Computed values

1. a free-standing (011) film of 8 cation layers cut from polar orthorhombic (Pca21) Hf0.5Zr0.5O2, polar axis c, Hf and Zr in alternate planes, with 4 H2O taken up on each face per 37 Å² cell: r2SCAN+rVV10 (remark: not checked against measurements) spacing between cation layers 7 and 8 (counted from the polarization's positive face) 1.789 Å
2. gas-phase ion-pair formation e⁻ + CF3C≡CH → CF3CC⁺ (rearranged) + H⁻ + e⁻, parent molecule: 3,3,3-trifluoropropyne: B2GP-PLYP-D3(BJ)//ωB97X-D3(BJ) (remark: not checked against measurements) thermochemical threshold energy at 0 K 15.38 eV
3. vacancy of As beside a vacancy of As in free-standing monolayer arsenene (buckled honeycomb): r2SCAN+rVV10 (remark: such values missed their lab check) transition level above valence band (-1/-2) 2.66 eV, transition level below conduction band (-1/-2) -0.74 eV, transition level relative to the vacuum level (-1/-2) -3.01 eV
4. α-cristobalite SiO2(101) with a single-silanol density of 4.9 nm⁻², reaction O-SiHCl2* + H → O-SiHCl* + HCl (ligand's removal by a hydrogen atom; following O-H* + SiHCl3 → O-SiHCl2* + HCl; the grafted Si is bonded to one O of the surface), computational cell spanning 1.63 nm^2: rev-vdW-DF2//r2SCAN+rVV10 (remark: not checked against measurements) activation barrier (from the adsorbed state) 0.45 eV, transition-state energy (relative to the separated reactants) 0.38 eV, reverse barrier (from the adsorbed products) 0.58 eV, overall barrier (largest rise from any state to a later one, desorption included) 0.45 eV
5. TiAl3 (titanium trialuminide) (I4/mmm), Ge diffusing by the vacancy mechanism, occupying the Al lattice site, associated with a missing Al atom: RPBE on r2SCAN geometries (remark: the same calculation in r2SCAN missed its lab check; an upper bound) activation energy of diffusion at a fixed vacancy concentration 0.81 eV
6. lone Ca atom on a substrate-free h-BN monolayer with a four-atom hole left by taking out one B and its three nearest neighbours, relaxed adsorption geometry: r2SCAN+rVV10 Bader charge of Ca 1.41 e, Hirshfeld moment of Ca 0.35 μB, net spin moment 2 μB, shortest Ca-B distance 2.60 Å
7. the reaction CH3C(C)C(C)CH3* + O* → CH3C(C)C(C)CH2* + OH* on Ru(0001): harmonic transition-state theory on optB88-vdW//rev-vdW-DF2 (remark: the same calculation in rev-vdW-DF2 missed its lab check on barriers) log10 of the forward rate constant in s⁻¹ (200 °C, per site at unit coverages) -2.2, log10 of the forward rate constant in s⁻¹ (300 °C, per site at unit coverages) 0.5, log10 of the forward rate constant in s⁻¹ (400 °C, per site at unit coverages) 2.3, log10 of the backward rate constant in s⁻¹ (300 °C, per site at unit coverages) 6.4
8. the gas-phase dissociative electron attachment e⁻ + IF5 → IF4 + F⁻: ωB97M-V//ωB97X-D3(BJ) (remark: not checked against measurements) thermochemical threshold energy at 0 K 0.42 eV
9. (110)Si/SiO2 structure, Si atom (bonded to 4 Si at 2.36 to 2.52 Å; 3.5 Å from the defect's centre; 8.5 Å into the Si from the interface) at a Si vacancy (charge 0; 6.7 Å into the Si from the interface) in a stack: HSE06 ΔSCF (remark: atoms' shifts narrowly missed their lab check; one small model of the interface; the frozen core made Si's shifts 12% too large in test molecules) core-level Si 2p binding-energy shift (relative to the same atom without the defect) 0.19 eV
10. SF6 adsorbed on bare rutile TiO2(110), coverage 0.87 per nm², intact: r2SCAN+rVV10 net Bader charge on the adsorbate -0.01 e, vacuum level shift on adsorption -0.41 eV
11. single Mo atom on free-standing graphene with a six-atom hole (one ring): r2SCAN+rVV10 (remark: this method missed its lab check) binding energy (at its deepest site, against the free atom, positive if bound) 7.34 eV, energy relative to bulk Mo (at its deepest site) -1.35 eV, energy relative to an adatom on the pristine sheet (at its deepest site) -7.04 eV
12. 3-layer stack of α-In2Se3 (fourfold side down) in AbBcA CbBaC AbBcA stacking, sites labeled bottom to top, uppercase for anions and lowercase for cations: optB86b-vdW (remark: not checked against measurements) lattice constant (fixed at the lone layer's) 4.047 Å
13. hexagonal gallium nitride, pair made of Li at the Ga position and a vacant N site, spin state with total moment 0 μB for defect charge +1 and 1 μB for defect charge 0: HSE06 + one-dimensional multiphonon theory (remark: one charge is never the lowest (negative U); such values missed their lab check badly, and real capture can be far faster) direct multiphonon capture cross-section at 150 K (hole capture at charge 0) 3.3e-16 cm², direct multiphonon capture cross-section at 450 K (hole capture at charge 0) 5.5e-16 cm², direct multiphonon capture coefficient at 300 K (hole capture at charge 0) 4.5e-09 cm³/s, activation energy of the capture cross-section near 300 K (hole capture at charge 0) 0.01 eV
14. interstitial H in amorphous In-Zn oxide (In:Zn = 5:1), 174-atom sample no. 4: HSE06 (relaxed in HSE06) + transition-state theory with r2SCAN prefactors (remark: a learned potential made the glass; the activation energy is too high, to judge by measurements) log10 of the defect's diffusivity in cm²/s (charge +1, at 100 °C) -19.6, log10 of the defect's diffusivity in cm²/s (charge +1, at 200 °C) -15.9, log10 of the defect's diffusivity in cm²/s (charge +1, at 300 °C) -13.4, log10 of the defect's diffusivity in cm²/s (charge +1, at 400 °C) -11.6
15. hydroxylated monoclinic HfO2(-111), with 2.3 terminal OH and 2.3 bridging OH per nm², O atom (in C3H9HfO3; bonded to C and Hf, and to Hf of the surface; one of 2 alike) of the adsorbed product of the step O-H* + Hf(OMe)4 → O-Hf(OMe)3* + MeOH, coverage 0.76 per nm²: r2SCAN ΔSCF on r2SCAN+rVV10 geometries (remark: its lab check passed, but had no case like this; the product may have lower forms) core-level O 1s binding energy (from the vacuum level of the adsorbate-free surface, calibrated to one measured line) 536.93 eV, core-level O 1s binding-energy shift (relative to the substrate's own line) 1.73 eV, initial-state part of the O 1s shift (relative to the substrate's own line) 0.92 eV, final-state (screening) part of the O 1s shift (relative to the substrate's own line) 0.81 eV
16. magnesium-doped Hf0.5Zr0.5O2 in the polar Pca2_1 phase, Mg on 3.12% of cation sites with compensating V_O on 1.56% of O sites, ε = 0% (biaxial), (001) film, Zr16Hf15MgO63 SQS supercell, uniform P reversal, spacer and polar layers trading places: r2SCAN+rVV10 (remark: not checked against measurements) switching barrier 51.2 meV per formula unit, energy of the reversed state relative to the start, with the dopants left in place 17.5 meV per formula unit, spontaneous polarization (half the charge switched along c) 50.5 μC/cm²